DFT results

Task: estimate the harmonic transition-state theory on r2SCAN+rVV10//rev-vdW-DF2 result for the reaction TiHCl3* + H* → TiCl3* + H2* on Al-terminated Al3Ti(110) (remark: the same calculation in rev-vdW-DF2 missed its lab check on barriers; may include the slab's own magnetism; the saddle is only one stage's, and another may be higher; DFT didn't follow the whole path).
Answer: log10 of the reverse reaction rate per site in s⁻¹ at unit coverages and 300 °C 6.5

Task: estimate the transition-state theory on optB88-vdW//r2SCAN+rVV10 result for (benzene)(1,3-cyclohexadiene)ruthenium adsorbed on a full inhibitor layer of (dimethylamino)trimethylsilane (bound by SiMe3(NMe2) + H* → SiC3H9* + C2H7N; 2.8 per nm²) on amorphous SiO₂ with 4.1 OH/nm² (1.45 nm² surface unit cell, gas-phase pressure of 10 Pa) (remark: not checked against measurements; one patch of a glass that a learned potential made; the slab has a lower form; with estimated vibrations).
Answer: base-10 logarithm of the equilibrium fractional coverage of the intact adsorbate at 250 °C, without reactions -6.6

Task: estimate the rev-vdW-DF2 result for the reaction Rh(acac)(CO)2* → Rh(CO)2* + acac* on Rh(111) precovered with 5.1 H per nm² (1.57 nm² cell, acac: acetylacetonate) (remark: DFT didn't follow the whole path).
Answer: Rh–O distance in the transition state, breaking bond 2.43 Å, absolute value of the transition-state imaginary frequency, frozen slab 140 cm-1, net charge on the adsorbate at the saddle point (Bader partitioning) -0.66 e and ZPE correction to the forward barrier -0.07 eV

Task: estimate the DFT-HSE06 result for Si migration by the vacancy mechanism in BN (space group F-43m) (path: the lowest for long-range travel, on B's site, paired with a vacancy of B, charge -2) (remark: not checked against measurements).
Answer: migration energy ΔEm 3.88 eV, volume of migration, defined as +∂Em/∂p 0.7 Å³, biaxial strain sensitivity of the activation energy for migration, (001) plane, tension positive, signed minimum over orientations -124 meV/%, biaxial strain sensitivity of the activation energy for migration, (001) plane, tension positive, signed maximum over orientations 149 meV/%, minimum strain derivative of the migration barrier over orientations, uniaxial stress along [110] (tensile strain positive) -67 meV/% and highest change in migration barrier per unit tensile strain over all orientations, uniaxial stress along [110] 77 meV/%

Task: estimate the DLPNO-CCSD(T)/CBS//B3LYP-D4 plus ωB97M-V/SMD solvation result for Si-O bond cleavage in Si(OH)₃-OB(OH)₂ (a borosilicate glass cluster model) by F⁻ in aqueous solution (associative attack at 1 molar etchant, with 3 more water molecules included explicitly) (remark: this method missed its lab check).
Answer: activation free energy at 25 °C (largest rise from the reactants or any earlier minimum) 46.4 kJ mol⁻¹ and log10 of the per-bond transition state theory rate in s⁻¹ at 25 °C in 1 M etchant 4.7

Task: estimate the binary-encounter-Bethe (BEB) theory on Hartree-Fock orbitals with an ωB97M-V threshold result for gaseous As(NH2)2 (name: diamidoarsenic) (remark: not checked against measurements).
Answer: Maxwellian electron-impact ionization rate coefficient at Te = 2 eV 7e-16 m³/s, Maxwellian electron-impact ionization rate coefficient at Te = 3 eV 3.6e-15 m³/s, Maxwellian electron-impact ionization rate coefficient at Te = 5 eV 1.7e-14 m³/s and Maxwellian electron-impact ionization rate coefficient at Te = 10 eV 7.3e-14 m³/s

Q: What does transition-state theory on rev-vdW-DF2//r2SCAN+rVV10 give for the reaction Ti(NMe2)4 → C8H23N4Ti* + H* (by C-H scission; Ti(NMe2)4 = tetrakis(dimethylamido)titanium) at a full inhibitor layer of acetic acid (bound by AcOH → C2H3O2* + ½ H2; 7.6 per nm²), less one molecule per cell, on Ru (0001), bare (1.57 nm² surface unit cell, gas-phase pressure of 10 Pa) (remark: not checked against measurements; a product has no bond to the surface, and might desorb; with estimated vibrations)?
A: The log10(k_−1/s⁻¹) for the reverse step at 250 °C is 7.4.

Q: What does HSE06 on r2SCAN geometries give for an O atom (bonded to 1 In, 1 Ga and 1 Zn; 3.01 Å from the defect) at interstitial H (charge -1; as H on metal; nearest metals Ga at 1.6 Å, In at 2.7 Å, Ga at 2.7 Å, Ga at 2.9 Å and Zn at 2.9 Å) in amorphous InGaZnO₄ with a low mass density of 5.24 g cm⁻³ (remark: such values missed their lab check; a learned potential made the glass; usually not the lowest form at this charge)?
A: The ¹⁷O QCC (C_Q) is 5.20 MHz.

Q: What does DFT-HSE06 give for a complex of substitutional N and the O interstitial in Ge (most stable geometry for each charge state)?
A: The relaxation volume for q = -1, EF at the VBM is -6.9 Å³, the relaxation volume in charge state -1 with the Fermi level at the conduction band minimum is -15.1 Å³, the min. slope of formation energy vs. (001) biaxial tensile strain across orientational variants of the defect, q = -1, EF = VBM is 37 meV/%, the upper bound over defect orientations of the formation energy change per unit tensile biaxial strain in the (001) plane, charge -1, Fermi level at VBM is 45 meV/%, the dE_f/dε for uniaxial stress ∥ [110] (ε > 0 in tension, q = -1, EF = E_VBM, min. over orientations) is -90 meV/% and the max. dE_f/dε over orientations (uniaxial stress ∥ [110], tensile ε > 0, q = -1, EF = E_VBM) is 127 meV/%.

Q: What does ωB97M-V with measured sublimation enthalpies and rev-vdW-DF2's formation energy of the solid give for the reaction Ta(CH3)3Cl2(g) + 5 SiH2I2(g) → TaSi2(s) + 5/2 SiI4(g) + 1/2 SiCl2(g) + 3 H2(g) + 3 CH4(g) + HCl(g) (remark: this method missed its lab check)?
A: The heat of reaction at 298 K (ΔH) is -2.75 eV.

Q: What does optB88-vdW on rev-vdW-DF2 geometries give for an ordered monolayer of the phosphonic acid C8H19O3P (R-PO(OH)2 → RPO3* + H2, R = octyl) on bare (100)-oriented TiN surface (coverage 3.74 molecules nm⁻², 1 per surface cell) (remark: this kind of calculation missed its lab check; such changes were mostly too negative; noisy by about 0.05 eV)?
A: The work function shift relative to the uncoated surface is 0.70 eV.

Task: estimate the DFT-r2SCAN result for W(O) Σ3 (112)/[11̄0] symmetric tilt grain boundary, bcc W host with O at the boundary (solute swapped for a W atom 0.8 Å from the plane of the boundary, one per 0.74 nm² of boundary area) (remark: this method missed its lab check; the solute relaxes over 1 Å off that site).
Answer: segregation energy relative to an interstitial site in bulk W (negative = favorable segregation) -0.31 eV

Task: estimate the r2SCAN+rVV10//rev-vdW-DF2 result for CH3NCH adsorbed on Si-terminated ZrSi2(021) (axes c < a < b) (remark: the same calculation in rev-vdW-DF2 missed its lab check).
Answer: energy of formation from CH₄(g), NH₃(g) and H₂(g) 1.88 eV

Task: estimate the ωB97M-V//ωB97X-D3(BJ) result for the unimolecular decomposition RuBr₃⁻ → Br + RuBr₂⁻ in vacuum (remark: not checked against measurements).
Answer: dissociation energy at 0 K 2.82 eV

Task: estimate the optB88-vdW//r2SCAN+rVV10 result for the reaction N-H* + HfCp(OMe)3 → N-Hf(OMe)3* + CpH (HfCp(OMe)3 = (cyclopentadienyl)trimethoxohafnium) on non-crystalline Si₃N₄ with 4.3 surface NH₂ and 4.3 surface NH per square nanometer (simulation cell cross-section 1.16 nm²) (remark: not checked against measurements; its edge-sharing tetrahedra may be unusually reactive; one patch of a glass that a learned potential made; the slab has a lower form).
Answer: final-state energy with products adsorbed, relative to reactants at infinite separation -1.28 eV, ΔE_rxn (separated reactants → separated products) -0.52 eV and ΔE_des (gaseous product) 0.76 eV

Q: What does PBEsol ΔSCF on r2SCAN+rVV10 geometries give for an O atom (bonded to C, and to Al of the surface) of intact adsorbed EtCOOH on amorphous Al₂O₃ with 7.2 OH groups/nm² (0.90 nm⁻² coverage) (remark: one small patch, and a learned potential made the glass; the surface is metastable, as it has a lower form)?
A: The O 1s XPS peak position on a binding-energy scale zeroed at the adsorbate-free surface's vacuum level and calibrated with one measured line is 538.10 eV and the O 1s CLS relative to the substrate component is 2.06 eV.